Computed values

compound	symmetry	case	functional	remark	result
ordered Cd0.75Hg0.25S	Pmn21, no. 31	(010) slab, 14.3 Å thick film	HSEsol	-	ionization energy 6.48 eV
TaPO5	P4/nmm, no. 129	-	MACE-MPA-0 (machine-learned potential)	-	shear modulus (Hill average) 68.69 GPa; Young's modulus (Hill average) 173.3 GPa; elastic constant C11 311.2 GPa; elastic constant C12 53.42 GPa; elastic constant C13 59.81 GPa; elastic constant C33 165.1 GPa
V6W5Mo	Immm	(001) surface, 19.3 Å film	DFT (PBEsol)	-	density of states within about 0.2 eV of the Fermi level 0.841 states/eV per atom
LuIrSn	P-62m, no. 189	(10-10) slab, 19.3 Å thick film	HSE06 hybrid DFT	-	theoretical band gap 0.00 eV
CuFe2S3	Pnma	(010) surface, 9.6 Å film	PBEsol+DMFT	-	largest lasting moment of a d shell in the paramagnet 0.991 μB; largest instantaneous moment of a d shell 2.014 μB; mass enhancement of the quasiparticles 1.912
Nb2Ru6B	Fm-3m, no. 225	-	r²SCAN+D3(BJ)-ATM	-	formation energy -0.33 eV per atom
Ti2VO6	Pnnm, no. 58	(100) slab, 7.0 Å thick film	r2SCAN meta-GGA	-	ionization energy 5.73 eV
Nb2CuSi2	Immm, no. 71	-	r²SCAN+SOC	-	formation energy -0.55 eV per atom
Hf3Ir2CuAl3	P31m, no. 157	Ir-site Au (Au_Ir), on 1 of 6 sublattice sites	SCAN	doubtful: it includes the strain energy of another functional's geometry	substitution energy 0.63 eV
B2 ScZn	-	(110) slab, 11.7 Å thick film	DFT-LDA	-	work function 4.03 eV
BaNi4Ga6	P-6m2, no. 187	neutral Ga vacancy (V_Ga) (12-fold site), 33-atom supercell, elemental reference states	DFT (PBEsol)	-	formation energy 1.69 eV
ordered ZnSn0.5Si0.5N2	Pmn21, no. 31	-	r²SCAN+D3(BJ)-ATM	-	theoretical band gap 1.64 eV
ordered BaAl4Se0.5S6.5	P1, no. 1	-	DD-RSH-CAM	-	theoretical widest gap near the Fermi level 4.724 eV; theoretical gap between filled and empty levels 4.724 eV
ordered MoTe1.25Se0.5S0.25	-	2D sheet	PET-OMat-S (machine-learned potential)	-	energy of mixing from Mo2SeS3 and Mo2Te3Se as such sheets 1.758 meV/atom
Rh5NiAl4	P4/mmm, no. 123	neutral Rh vacancy (V_Rh) (site 1 of 3), 40-atom supercell, elemental reference states	DFT (PBEsol)	-	formation energy 2.53 eV
BaSb3	C2/m, no. 12	Sb-site P (P_Sb) (3-fold site), on 1 of 24 sublattice sites	N12	doubtful: it includes the strain energy of another functional's geometry	substitution energy 0.29 eV